{"compound": "TlHCl2", "space_group": "No. 166", "method": "LDA", "computed bandgap [eV]": 3.12}
{"compound": "LuScZnIn", "space_group": "I4/mmm", "method": "r²SCAN", "computed bandgap [eV]": 0.00}
{"compound": "SrMgPdSn2", "space_group": "F222", "method": "mBEEF", "computed bandgap [eV]": 0.00}
{"compound": "TiS", "space_group": "No. 109", "method": "GFN1-xTB (tight binding)", "remark": "doubtful: so small a gap may close between the k-points", "computed bandgap [eV]": 0.04}
{"compound": "AgCu2AsTe4", "space_group": "I-42m", "method": "HISS", "remark": "doubtful", "computed bandgap [eV]": 0.55}
{"compound": "Mg3Zn2Te5", "space_group": "I-4m2", "system": "+1.5% uniaxial strain along [001]", "method": "HSE12s", "computed bandgap [eV]": 2.65}
{"compound": "NaScOsH6", "space_group": "F-43m", "system": "on the lattice of NaLaOsH6", "method": "DD-RSH-CAM", "computed bandgap [eV]": 4.03}
{"compound": "half-Heusler MgNaP", "space_group": "No. 216", "method": "r²SCAN0", "computed bandgap [eV]": 3.31}